the RC for the gas-phase protolysis Al(N(CH3)2)3 + CH3SH → Al(N(CH3)2)2(CH3S) + HN(CH3)2 (singlet state) was studied in ωB97X-D3(BJ), where its S − ΣS(free reactants) at 298 K, 1 bar equals -147.5 J/(mol K) and its Hirshfeld charge of the first reactant fragment equals -0.26 e.